Computed values

Sr₂Ni₄SnAs₃ in P4̄m2, tetragonal, lead-for-tin substitution, 1 of 4 replaced by DFT-r2SCAN => a 4.255 Å, unit cell dimension c 9.962 Å, average bond length at the dopant site (4 nearest neighbors) 2.578 Å, relative change in mean atomic volume 0.599 %
SrHfO₃ in Cmcm, orthorhombic, sodium-for-strontium substitution (4-fold site), 12.5% Na-doped by DFT-HSE06 => theoretical largest energy gap near the Fermi level 5.513 eV, theoretical HOMO-LUMO gap 0.000 eV; vs expt.: undoped SrHfO3 (cubic perovskite, Pm-3m): band gap 6.1 eV
Sc₄IrCoNi₂ in R3̄m, rhombohedral, (112̄0) facet, t_film = 4.4 Å by r²SCAN+rVV10 => surface formation energy 1.75 J/m2
Fe₃As in P6₃/mmc, hexagonal, (101̄0) facet, t_film = 13.0 Å by mBEEF (remark: doubtful: it includes the strain energy of another functional's geometry) => surface formation energy 0.78 J/m2
Nb₂CSe₂, phosphorus-for-carbon substitution in a sheet, 1 of 9 replaced by DFT-HSE06 (remark: doubtful: the cells may differ in a second way, such as a distortion that only some of them made, so their differences needn't come from the stated change) => density of states within about 0.4 eV of the Fermi energy 0.146 states/eV per atom
Au2Al in Pnma, (100) surface, 6.8 Å film by DFT-PBEsol => average distance from each atom to its closest neighbor 2.569 Å, slab thickness d between the centres of the outermost atoms 5.137 Å, shortest interatomic distance 2.488 Å
RuRhCrFeP₄ in Pm, monoclinic by MACE-MPA-0 (machine-learned potential) => polycrystalline shear modulus in the Voigt-Reuss-Hill approximation 83.47 GPa, Hill-averaged Young's modulus 214.3 GPa, highest zone-center phonon frequency of the computed cell 378.6 cm-1, formation energy referenced to the Pm phases of RuRhFe₂P₄ and RuRhCr₂P₄ 8.052 meV per atom, polycrystalline Poisson's ratio ν (Hill average) 0.283, vL (polycrystal) 6.256 km s⁻¹
SrMnSi, (100) film, about 10 Å thick (on the ordered crystal's own axes) by PBEsol+DMFT => max. long-lived d moment (PM state) 2.520 μB, largest instantaneous d-shell magnetic moment 2.898 μB
ScPdCuSn in F4̄3m, cubic by DFT-PBEsol => E_f -0.66 eV atom⁻¹
CsCuS in Cmcm, orthorhombic, (100) facet, t_film = 5.3 Å by DFT-HSE06 => surface formation energy 0.16 J/m2
Ta₂WGe₃Si₃ in C2, monoclinic, (001) facet, t_film = 6.6 Å by DFT-HSE06 => vacuum work function 4.19 eV
HfZrTa2Nb2 in Cm by DFT-PBEsol => average volume per atom 18.8 A^3/atom